First-principles data

According to DD-PBE0 on HSE06 geometries, the complex formed by a La-on-Hf substitution and a Ta-on-Hf substitution in monoclinic HfO2 (P2_1/c) (charge -1, spin 1/2, about C1 symmetry, nucleus: Hf with 7 O at 2.04 to 2.24 Å, 3.5 Å from the atom with the most spin) (remark: hardly checked against measurements for such a metal; the isotropic part lacks core polarization) has a ¹⁷⁷Hf isotropic hyperfine parameter a_iso of 5.75 MHz and a dipolar ¹⁷⁷Hf hyperfine coupling constant T (A∥ = a_iso + 2T) of -0.23 MHz.